formula	case	method	remark	areal density of O-H bonds [per nm²]	shortest length of O-H bonds [Å]	mean length of O-H bonds [Å]
a shorted capacitor of polar (Pca21) Hf0.5Zr0.5O2 (111) between Pt(111) electrodes	6 cation planes thick, ordered alloy, fcc Pt strained to fit the film, abrupt single-domain model, polarization counted from cubic fluorite, with 1/2 H added for each outermost cation at its top interface, polarized away from the top interface, at the interface that the polarization points away from	r2SCAN+rVV10	not checked against measurements	2.2	1.01	1.01